DFT results

With PBEsol, we obtain for the (110) surface of rock-salt GaTe (space group Fm-3m) (8.2 Å film) a density of electronic states g(E) within roughly 0.2 eV on either side of the Fermi level of 0.399 states/eV per atom.
With B3LYP, we obtain for Cu$_4$In$_4$Se$_7$S (space group #44) an E$_{onset}$ (α = 10 μm⁻¹) of 2.234 eV, a reflectance at 589 nm of 25.55 %, a RI at 589 nm of 2.982, a k (589 nm) of 0.406, a RI at 193 nm of 2.564 and a k (193 nm) of 1.679.
With r²SCAN, we obtain for Ga substituting for Sn in CaBi2SnO6 (space group R3) (1 in 4) a length of lattice vector a of 5.842 angstrom, a c of 14.77 angstrom, a mean distance between the dopant and its 6 nearest neighbours of 2.039 angstrom and a change in cell volume per atom of -1.859 %.
Calculations on InAl$_5$N$_3$As$_3$ (space group #8) with AM05 yield a calculated occupied-unoccupied gap of 0.000 eV.